[r2SCAN+rVV10//rev-vdW-DF2] the reaction CH2NH2* → CHNH2* + H* on Mo(321) (remark: not checked against measurements): reaction energy with each species adsorbed separately = -0.16 eV
[HSE06+rVV10 on r2SCAN+rVV10 geometries] single Ni atom on unsupported 1H-phase MoSe₂ monolayer with a Mo vacancy and three of the Se atoms bonded to it also missing, cut from the upper face (remark: the same calculation in r2SCAN+rVV10 missed its lab check; the top is a crossing of two electronic states): transition-state energy relative to the isolated atom, for passage through the sheet = -4.14 eV, transition-state energy for passing through the sheet, relative to an adatom on the pristine sheet = -2.17 eV
[ωB97X-D3(BJ)] gas-phase ligand-exchange TS for TiI₄ + SiH₂Cl₂ → TiHI₃ + SiHCl₂I, along the singlet reaction coordinate: r_Si–I (forming bond) = 2.65 angstrom, forming-bond Si-I Mayer BO = 0.68
[PBEsol ΔSCF on r2SCAN geometries] alpha-quartz SiO2 (P3221), P on Si's site next to a vacancy of Si, charge -3, atom: P with 4 O at 1.46 to 1.60 Å, part of the defect (remark: such values missed their lab check, which had only other elements; an unsure alignment): ΔE_B(P 2p) relative to P_Si (q = +1) = -4.38 eV